Calculated properties

Compound & Case & Functional & Remark & Result \\
\hline
4H-SiC(0001) slab whose top-layer Si atoms are each capped with a single H & etch step (*C)3Si• + SF6(g) → (*C)3SiF + SF5(g) (the dangling bond taking F from SF6), 0.98 nm² cell & r²SCAN+rVV10 & on the hexagonally stacked one of this polytype's two terraces; charges from the smooth valence density & Bader charge of the reacting Si atom at the transition state 2.30 e; Bader charge of the reacting S atom at the transition state 3.54 e; Bader charge of the reacting F atom at the transition state -0.61 e \\
α-cristobalite SiO$_{2}$(101) at a surface fluorine density of 4.9 nm⁻² & ligand transfer F* + B(OCH3)3 → OCH3* + BF(OCH3)2, which hands OCH3 to a top Si atom (originally bonded to 3 O and 1 F), 1.63 nm² cell & r²SCAN+rVV10 & - & Bader charge of the reacting Si atom at the transition state 3.37 e; Bader charge of the reacting F atom at the transition state -0.85 e; Bader charge of the reacting B atom at the transition state 2.44 e; Bader charge of the reacting O atom at the transition state -1.46 e \\